First-principles data

When an O atom (bonded to 1 In and 3 Zn at 1.92 to 2.14 Å) in amorphous In-Ga-Zn oxide (In:Ga:Zn = 3:1:2) (defect-free, quenched sample 3) is calculated with r2SCAN with semicore states (remark: such values missed their lab check; a learned potential made the glass), the ¹⁷O quadrupolar coupling constant C_Q is 1.86 MHz. When an O atom (bonded to 1 Ga and 2 Zn; 1.71 Å from the defect) at interstitial H (charge -1; as a hydroxyl; nearest metals Ga at 2.4 Å, Ga at 2.4 Å, Zn at 2.6 Å, Zn at 3.1 Å and Zn at 3.1 Å) in amorphous InGaZnO4 is calculated with r2SCAN (remark: such values missed their lab check; a learned potential made the glass; metals trap two of the electrons, and in HSE06 such forms are almost never as stable as charge +1; includes a lasting rearrangement of the glass), the ¹⁷O quadrupolar coupling constant C_Q is 3.19 MHz and the η (EFG) is 0.20. When an O atom (bonded to 2 In and 1 Ga; 2.94 Å from the defect) at an O vacancy (charge +2; the missing O was bonded to 2 In and 1 Zn; nearest metals In at 2.1 Å, Zn at 2.2 Å, In at 2.6 Å, In at 3.3 Å and In at 3.4 Å) in amorphous In-Ga-Zn-O (In:Ga:Zn = 10:1:1) is calculated with HSE06 on r2SCAN geometries (remark: such values missed their lab check; a learned potential made the glass), the ¹⁷O quadrupolar coupling constant C_Q is 4.60 MHz. We ran r2SCAN on an O atom (bonded to 1 In and 2 Ga; 3.84 Å from the defect) at interstitial H (charge +1; as a hydroxyl; nearest metals In at 2.4 Å, In at 2.5 Å, Ga at 2.6 Å, In at 2.8 Å and In at 3.0 Å) in amorphous In-Ga-Zn-O (In:Ga:Zn = 2:1:1) (remark: such values missed their lab check; a learned potential made the glass) and found that its ¹⁷O quadrupolar coupling constant C_Q is 4.86 MHz and its η (EFG) is 0.29. We ran r2SCAN on an O atom (bonded to 3 In and 1 Zn at 2.07 to 2.20 Å) in amorphous ternary oxide containing indium and zinc in a mole ratio of 1 to 1 (quenched sample no. 3, free of defects) (remark: such values missed their lab check; a learned potential made the glass; the sign means little, as η is near 1) and found that its ¹⁷O quadrupolar coupling constant C_Q is 1.24 MHz and its η (EFG) is 0.93. We ran LAK on r2SCAN geometries on an O atom (bonded to 1 In and 2 Ga; to 1 In and 3 Ga without the defect; 3.30 Å from the defect) at interstitial H (charge -1; as a hydroxyl; nearest metals Zn at 2.5 Å, Ga at 2.5 Å, Ga at 2.6 Å, Ga at 2.8 Å and Ga at 3.2 Å) in amorphous In-Ga-Zn oxide (In:Ga:Zn = 2:3:1) (remark: such values missed their lab check; a learned potential made the glass; metals trap two of the electrons, and in HSE06 such forms are almost never as stable as charge +1) and found that its ¹⁷O quadrupolar coupling constant C_Q is 4.79 MHz. When an O atom (bonded to 1 In and 2 Ga; 3.40 Å from the defect) at interstitial H (charge -1; as H on metal; nearest metals In at 1.9 Å, In at 2.0 Å, In at 2.8 Å, In at 3.1 Å and In at 3.4 Å) in amorphous In-Ga-Zn-O (In:Ga:Zn = 2:2:1) is calculated with LAK on r2SCAN geometries (remark: such values missed their lab check; a learned potential made the glass; usually not the lowest form at this charge), the ¹⁷O quadrupolar coupling constant C_Q is 4.67 MHz. We ran HSE06 on r2SCAN geometries on an O atom (bonded to 2 Ga and 2 Zn at 1.83 to 2.47 Å) in amorphous In-Ga-Zn-O (In:Ga:Zn = 1:3:6) (quenched sample no. 4, free of defects) (remark: such values missed their lab check; a learned potential made the glass) and found that its ¹⁷O quadrupolar coupling constant C_Q is 3.60 MHz. When an O atom (bonded to 1 Ga and 3 Zn at 1.93 to 2.13 Å) in amorphous ternary oxide containing gallium and zinc in a mole ratio of 1 to 5 (quenched sample no. 2, free of defects) is calculated with r2SCAN with semicore states (remark: such values missed their lab check; a learned potential made the glass), the ¹⁷O quadrupolar coupling constant C_Q is -3.22 MHz. When an O atom (neighbours Ga at 1.86 Å (which has 4 O), Ga at 1.94 Å (3 O), Zn at 1.94 Å (4 O); 3.08 Å from the defect) at an O vacancy (charge 0; the missing O was bonded to 1 Ga and 2 Zn; nearest metals Ga at 1.4 Å, Zn at 1.6 Å, Zn at 2.2 Å, Ga at 3.1 Å and Ga at 3.5 Å) in amorphous ternary oxide containing gallium and zinc in a mole ratio of 1 to 1 is calculated with HSE06 on r2SCAN geometries (remark: such values missed their lab check; a learned potential made the glass), the ¹⁷O quadrupolar coupling constant C_Q is 4.08 MHz and the η (EFG) is 0.73. We ran LAK on r2SCAN geometries on an O atom (bonded to 1 In, 1 Ga and 1 Zn; 2.82 Å from the defect) at an O vacancy holding one H (charge -1; as H on metal; the missing O was bonded to 2 In, 1 Ga and 1 Zn; nearest metals In at 2.1 Å, Zn at 2.1 Å, Ga at 2.1 Å, In at 2.2 Å and Zn at 3.3 Å) in amorphous In-Ga-Zn-O (In:Ga:Zn = 2:1:3) (remark: such values missed their lab check; a learned potential made the glass; metals trap two of the electrons, and in HSE06 such forms are almost never as stable as charge +1; includes a lasting rearrangement of the glass; the sign means little, as η is near 1) and found that its ¹⁷O quadrupolar coupling constant C_Q is -2.52 MHz. We ran HSE06 on r2SCAN geometries on an O atom (neighbours Zn at 1.87 Å (which has 3 O), Zn at 2.00 Å (5 O), Zn at 2.01 Å (4 O), In at 2.26 Å (6 O); 3.16 Å from the defect) at an O vacancy (charge 0; the missing O was bonded to 1 In and 3 Zn; nearest metals Zn at 1.7 Å, Zn at 1.8 Å, In at 2.0 Å, Zn at 2.4 Å and In at 3.3 Å) in amorphous ternary oxide containing indium and zinc in a mole ratio of 1 to 3 (remark: such values missed their lab check; a learned potential made the glass) and found that its ¹⁷O quadrupolar coupling constant C_Q is -2.87 MHz and its η (EFG) is 0.37. We ran LAK on r2SCAN geometries on an O atom (bonded to 2 Ga and 1 Zn at 1.87 to 2.01 Å) in amorphous In-Ga-Zn oxide (In:Ga:Zn = 1:2:1) (defect-free, quenched sample 1) (remark: such values missed their lab check; a learned potential made the glass) and found that its ¹⁷O quadrupolar coupling constant C_Q is 3.99 MHz. When an O atom (bonded to 3 Ga; 3.65 Å from the defect) at an O vacancy (charge +2; the missing O was bonded to 3 Ga; nearest metals Ga at 2.4 Å, Ga at 2.4 Å, Ga at 3.0 Å, Ga at 3.2 Å and Ga at 3.5 Å) in amorphous Ga2O3 is calculated with r2SCAN (remark: such values missed their lab check; a learned potential made the glass; includes a lasting rearrangement of the glass), the ¹⁷O quadrupolar coupling constant C_Q is 4.48 MHz and the η (EFG) is 0.68. When an O atom (bonded to 4 In at 2.12 to 2.57 Å) in amorphous In2O3 (quenched sample no. 4, free of defects) is calculated with LAK on r2SCAN geometries (remark: such values missed their lab check; a learned potential made the glass), the ¹⁷O quadrupolar coupling constant C_Q is 2.09 MHz. When an O atom (bonded to 4 Zn at 1.94 to 2.19 Å) in amorphous ternary oxide containing gallium and zinc in a mole ratio of 1 to 2 (quenched sample no. 2, free of defects) is calculated with r2SCAN (remark: such values missed their lab check; a learned potential made the glass; the sign means little, as η is near 1), the ¹⁷O quadrupolar coupling constant C_Q is 2.94 MHz and the η (EFG) is 0.90. When an O atom (bonded to 2 In and 1 Ga at 1.85 to 2.09 Å) in amorphous ternary oxide containing indium and gallium in a mole ratio of 1 to 2 (quenched sample no. 2, free of defects) is calculated with HSE06 on r2SCAN geometries (remark: such values missed their lab check; a learned potential made the glass), the ¹⁷O quadrupolar coupling constant C_Q is 6.62 MHz. We ran r2SCAN on an O atom (bonded to 4 Zn; 2.79 Å from the defect) at interstitial H (charge -1; as H on metal; nearest metals Zn at 1.7 Å, Zn at 1.9 Å, Zn at 2.3 Å, Zn at 2.6 Å and Zn at 3.1 Å) in amorphous ternary oxide containing indium and zinc in a mole ratio of 1 to 5 (remark: such values missed their lab check; a learned potential made the glass; usually not the lowest form at this charge) and found that its ¹⁷O quadrupolar coupling constant C_Q is 2.68 MHz and its η (EFG) is 0.20. We ran r2SCAN with semicore states on an O atom (bonded to 1 In, 1 Ga and 1 Zn at 1.83 to 2.10 Å) in amorphous In-Ga-Zn-O (In:Ga:Zn = 4:2:3) (quenched sample no. 4, free of defects) (remark: such values missed their lab check; a learned potential made the glass) and found that its ¹⁷O quadrupolar coupling constant C_Q is 4.73 MHz. We ran LAK on r2SCAN geometries on an O atom (bonded to 1 In and 3 Ga; 2.59 Å from the defect) at interstitial H (charge -1; as H on metal; nearest metals Ga at 1.7 Å, In at 2.0 Å, Ga at 3.1 Å, Ga at 3.2 Å and Ga at 3.2 Å) in amorphous ternary oxide containing indium and gallium in a mole ratio of 1 to 5 (remark: such values missed their lab check; a learned potential made the glass; usually not the lowest form at this charge; includes a lasting rearrangement of the glass; the sign means little, as η is near 1) and found that its ¹⁷O quadrupolar coupling constant C_Q is 1.53 MHz. We ran r2SCAN on an O atom (bonded to 1 In and 3 Zn; 2.75 Å from the defect) at an O vacancy holding two H (charge 0; as two H on metals; the missing O was bonded to 4 Zn; nearest metals Zn at 1.9 Å, Zn at 2.0 Å, Zn at 2.1 Å, Zn at 2.1 Å and Zn at 3.7 Å) in amorphous In-Ga-Zn oxide (In:Ga:Zn = 1:1:4) (remark: such values missed their lab check; a learned potential made the glass; includes a lasting rearrangement of the glass) and found that its ¹⁷O quadrupolar coupling constant C_Q is 2.22 MHz and its η (EFG) is 0.38. We ran LAK on r2SCAN geometries on an O atom (bonded to 2 In and 1 Zn; 2.97 Å from the defect) at interstitial H (charge -1; as a hydroxyl; nearest metals Zn at 2.4 Å, In at 2.6 Å, Zn at 2.6 Å, In at 2.7 Å and Zn at 2.9 Å) in amorphous In-Ga-Zn-O (In:Ga:Zn = 5:1:3) (remark: such values missed their lab check; a learned potential made the glass; it may ionize in a larger cell; metals trap two of the electrons, and in HSE06 such forms are almost never as stable as charge +1; includes a lasting rearrangement of the glass) and found that its ¹⁷O quadrupolar coupling constant C_Q is 4.54 MHz. We ran HSE06 on r2SCAN geometries on an O atom (bonded to 1 In and 3 Zn; 2.53 Å from the defect) at interstitial H (charge -1; as H on metal; nearest metals Zn at 1.7 Å, Zn at 1.7 Å, Zn at 1.8 Å, Zn at 2.8 Å and In at 3.2 Å) in amorphous ternary oxide containing indium and zinc in a mole ratio of 1 to 2 (remark: such values missed their lab check; a learned potential made the glass; it may ionize in a larger cell; usually not the lowest form at this charge) and found that its ¹⁷O quadrupolar coupling constant C_Q is 2.65 MHz. When an O atom (bonded to 1 In and 2 Ga at 1.86 to 2.22 Å) in amorphous In-Ga-Zn oxide (In:Ga:Zn = 1:3:2) (defect-free, quenched sample 4) is calculated with r2SCAN (remark: such values missed their lab check; a learned potential made the glass), the ¹⁷O quadrupolar coupling constant C_Q is 5.68 MHz and the η (EFG) is 0.66.